Computed values

| formula | case | method | remark | p_1/p_tot (layers numbered from the bottom) at hole doping p_tot = 3×10¹³ cm⁻² | p_2/p_tot (layers numbered from the bottom) at hole doping p_tot = 3×10¹³ cm⁻² | p_3/p_tot (layers numbered from the bottom) at hole doping p_tot = 3×10¹³ cm⁻² | p_4/p_tot (layers numbered from the bottom) at hole doping p_tot = 3×10¹³ cm⁻² | p_1/p_tot (layers numbered from the bottom) at hole doping p_tot = 1×10¹³ cm⁻² | p_2/p_tot (layers numbered from the bottom) at hole doping p_tot = 1×10¹³ cm⁻² |
|---|---|---|---|---|---|---|---|---|---|
| 4L MoSe₂ (AbA/BcB/AbA/BcB) | planes listed from the bottom, A/B/C for anions, doped via symmetric top and back gates, Fermi-Dirac smearing of 300 K, atomic coordinates frozen | rev-vdW-DF2 with spin-orbit coupling | not checked against measurements | 0.17 | 0.34 | 0.28 | 0.21 | 0.12 | 0.41 |